Computed values

Compound & Space group & System & Theory & Remark & Result \\
\hline
cubic Ag$_3$Bi$_4$O$_{12}$ & No. 204 & - & r²SCAN & - & density 8.08 g/cm³; energy relative to the most stable decomposition products 35 meV/atom; energy of cohesion 3.44 eV/atom; density of states at the Fermi level 0.24 per eV per atom \\
cubic Hf$_8$Zr$_{13}$Nb$_6$N$_{27}$ & No. 225 & neutral vacancy on the N sublattice ($\mathrm{V_{N}}$), N-rich & r²SCAN & - & defect formation enthalpy ΔH$_f$ 0.24 eV \\
monoclinic Ba$_2$LaSbO$_6$ & No. 12 & - & HSE & - & calculated E$_g$^dir 5.82 eV; calculated E$_{gap}$ with SO coupling 5.81 eV \\
triclinic TlBiMoO$_5$ & No. 2 & - & r²SCAN & - & rigidity modulus 9 GPa; elastic modulus (E) 23 GPa \\
rhombohedral Ag$_3$OsO$_6$ & No. 148 & - & r²SCAN & - & largest atom-resolved magnetic moment 0.16 μ_B; magnetization 0.09 T; absolute DOS spin polarization at E$_F$ 75 %; E(lowest non-FM order) − E(FM) 5 meV per magnetic atom \\
monoclinic Pd$_5$PtSnSi$_2$ & No. 6 & - & r²SCAN & - & volume per atom 15.2 Å³/atom \\
HfTaO3N & P21 & ion: Li, by: interstitial, directions: 1 & HSE06 (on a learned potential's structures, which DFT didn't relax again where its forces were small, with any size correction from that potential's own relaxations, and in HSE06's lattice) & - & E$_m$ (Li_i, lowest-barrier path, HSE06) 1.22 eV \\
trigonal KGd$_3$S$_4$F$_2$ & No. 164 & - & r²SCAN+rVV10 & - & density 5.01 g/cm³; energy relative to the most stable decomposition products 52 meV/atom; energy of cohesion 5.61 eV/atom \\
arsenolite (As$_4$O$_6$) & - & - & r²SCAN+rVV10 & - & E$_{latt}$ 132.9 kJ/mol \\
monoclinic Pt$_2$GaGe & No. 4 & - & r²SCAN & - & volume per atom 15.7 Å³/atom \\
trigonal Zn$_8$Ti$_6$V$_6$N$_9$(0001) slab & No. 147 & - & r²SCAN & on (0001), next to Zn & r2SCAN activation energy for H$_2$ dissociation from the gas phase 1.16 eV; r2SCAN transition-state energy for H$_2$ dissociation 1.16 eV; r2SCAN energy of H$_2$ fragments coadsorbed on neighboring sites 0.38 eV \\
Zn4GaAl5Se12 & P1 & - & r²SCAN+rVV10 & - & ΔE$_f$ -0.88 eV/atom \\
AlB2-type CaB$_2$ & - & - & r²SCAN+rVV10 & - & rigidity modulus 111 GPa; elastic modulus (E) 257 GPa \\
rhombohedral LuAl$_{23}$B$_{48}$ & No. 166 & element: Lu & r²SCAN, harmonic & - & lowest Γ-point optical phonon frequency (r2SCAN, negative if imaginary) 123 cm^-1; highest zone-centre mode frequency from r²SCAN, neglecting LO–TO splitting 1009 cm^-1; lowest cell-doubling phonon frequency (r2SCAN, negative if imaginary) 81 cm^-1; wavenumber of the largest imaginary mode at the r²SCAN level (written as negative, 0 if absent) 0 cm^-1; max. phonon freq. (r2SCAN) 1009 cm^-1; average phonon frequency (r2SCAN) 503 cm^-1 \\
hexagonal Hf$_5$Ge$_2$B$_8$ & No. 187 & - & GGA-PBEsol & - & magnetic moment per atom 0.00 μB/atom \\
orthorhombic YBiIn$_2$S$_6$ & No. 31 & - & r²SCAN+rVV10 & - & ΔE$_f$ -1.06 eV/atom \\
W2MoSe3S3 & Cmc21 & neutral W vacancy & r²SCAN+rVV10 & - & M$_{tot}$(with vacancy) − M$_{tot}$(pristine) 0.00 μ_B \\
orthorhombic Cr$_5$Si & No. 65 & - & r²SCAN & - & magnetic moment per atom 0.00 μB/atom \\
Sr5O2(AsO4)2 & P21 & - & HSEsol & - & ΔE$_f$ -2.48 eV/atom \\
hexagonal ordered GaTe$_{0.75}$Se$_{0.25}$ & No. 194 & - & r²SCAN+rVV10 & - & magnetic moment per atom 0.00 μB/atom \\
tetragonal Ni$_5$Pd$_3$ & No. 123 & - & r²SCAN & - & density 10.36 g/cm³; energy relative to the most stable decomposition products 48 meV/atom; energy of cohesion 4.41 eV/atom; density of states at the Fermi level 1.10 per eV per atom \\
monoclinic Li$_4$BiTa$_2$SbO$_{12}$ & No. 7 & - & HSE & - & calculated E$_{gap}$ with SO coupling 2.71 eV \\
orthorhombic Sr$_4$Ti$_4$O$_{11}$(001) slab & No. 38 & - & r²SCAN & - & γ$_{surf}$ 1.17 J m-2 \\
tetragonal K$_3$CuO$_2$ & No. 92 & - & r²SCAN & - & density 2.88 g/cm³; energy relative to the most stable decomposition products 5 meV/atom; energy of cohesion 3.21 eV/atom \\